Simulation summary

With HSE, we obtain for the (100) surface of HfCrN (space group P4/nmm) (4.6 Å film) (remark: doubtful) a maximum site-projected spin moment of 3.520 μB.
With AK13, we obtain for ScIn2CrO6 (space group R3) a maximum site-projected spin moment of 2.943 μB.
Calculations on a sheet of Ca2MnI6 (space group P-31m) (1 layer) with LDA yield a maximum site-projected spin moment of 4.293 μB.
With r²SCAN, we obtain for the (010) surface of WHfMn₂O₈ (space group Cmmm) (d_slab = 10.5 Å) (remark: not the ground state) a maximum site-projected spin moment of 3.478 μB.